At the LDA level, CdHg3O4 (Pm) ((010) biaxial strain, ε = -1%) shows a volume of 14.7 Å³/atom.
At the HSE06 level, B2 CoGa (+1% [001] uniaxial strain) (remark: without LO-TO splitting) shows a highest zone-center phonon of 239 cm-1.
According to PBEsol, Ga3AlP2As2 (Fmm2) has a volume of 21.4 Å³/atom.
At the HSE06 level, HgSnSe (Cmme) (pressurized to 6 GPa) shows a volume of 24.0 Å³/atom.
At the SevenNet-l3i5 (machine-learned potential) level, IrPtO4 (Cmmm) shows a highest zone-centre vibration of the computed cell of 732.7 cm⁻¹.
According to PET-OMat-S (machine-learned potential), TiSiC2 (P-4m2) (pressurized to 10 GPa) has a volume of 11.4 Å³/atom.
At the PBEsol level, YZn2Al2 (Fmmm) shows a volume of 17.8 Å³/atom.
According to HSE06, Pt4ZnCuAl2 (Cmmm) has a calculated band gap of 0.00 eV.
At the r²SCAN+D3(BJ) level, NbW2S4Te2 (Cm) (pressurized to 4.5 GPa) shows a volume of 19.2 Å³/atom.
According to HSE06, RbHO (Cmc2_1) has a calculated smallest direct gap of 5.324 eV.
At the r²SCAN level, KSrTlCl6 (P312) shows a density of 3.045 g/cm³, a mean distance to the nearest neighbour of 2.710 Å, a lattice constant a of 7.187 Å, a lattice constant c of 6.629 Å and a mean distance from the K site to its 6 nearest neighbours of 3.170 Å.
At the r²SCAN+rVV10 level, Ru5Ni (P-6m2) (at 5 GPa) shows a density of states within about 0.2 eV of the Fermi level of 0.890 states/eV per atom.
According to RS-DDH, Cd3HgTe4 (P3m1) has a calculated smallest direct gap of 0.866 eV. Measurements on Cd0.75Hg0.25Te (alloy, F-43m) find an optical gap of 1.15 eV (film, electrodeposited as x = 0.72, annealed at 300 C with Hg loss, optical absorption).
At the HSE06+D3(BJ) level, 2H-tungsten diselenide shows a calculated smallest direct gap of 1.940 eV. Measurements on WSe2 (P63/mmc) find a smallest direct gap of 1.78 eV (2H, single crystal, 117 K, A exciton series limit, n = 2 to 5, thickness above 200 nm, exciton absorption series).
At the HSEsol level, Li2TlPO4 (I-42m) shows a volume of 12.2 Å³/atom.
According to PET-OMat-S (machine-learned potential), Mg2Cd2S3Se (R3m) has a shear modulus (Hill average) of 17.49 GPa, a Young's modulus (Hill average) of 47.09 GPa, an elastic constant C11 of 79.53 GPa, an elastic constant C12 of 39.34 GPa, an elastic constant C13 of 34.13 GPa and an elastic constant C33 of 84.80 GPa.